Calculated properties

r²SCAN gives Li3O6SbZn2 (C2/m, #12) an E_form of -1.9 eV per atom.
r²SCAN gives La2Zn (Cmcm, #63) an E_form of -0.2 eV per atom.
r²SCAN predicts that ClO4Sb2Yb (P4/mmm, #123) has an E_form of -2.1 eV per atom.
r²SCAN predicts that In2NpO8Tl (Cmmm, #65) has an E_form of -1.9 eV per atom.
r²SCAN+rVV10 gives K2TlSeS (P21/m) an E_form of -1.0 eV per atom.
r²SCAN+rVV10 predicts that CsCuAm2S4 (Cmcm) has an E_form of -1.7 eV per atom.
r²SCAN+rVV10 predicts that C8H14Cl2N10 (P-1, #2) has an E_form of -0.1 eV per atom.
r²SCAN gives FeMo3NPt (P213, #198) an E_form of -0.3 eV per atom.
r²SCAN predicts that HfN8Na4U3 (R-3m, #166) has an E_form of -1.3 eV per atom.
r²SCAN+rVV10 predicts that Cl6LiPa (C2/m, #12) has an E_form of -2.2 eV per atom.
r²SCAN+U predicts that Cs3PuO4(OH)2·3H2O (C2/c, #15) has an E_form of -1.6 eV per atom.
r²SCAN predicts that CoGeMnNi (F-43m, #216) has an E_form of -0.3 eV per atom.
r²SCAN gives BiNpF (C2/m) an E_form of -2.0 eV per atom.
r²SCAN+U predicts that MgNi(TeO3)2 (C2/c) has an E_form of -1.5 eV per atom.
r²SCAN gives B6Os8Y3 (Fmmm, #69) an E_form of -0.4 eV per atom.
r²SCAN gives CaAg2(SeO3)2 (C2/m) an E_form of -1.2 eV per atom.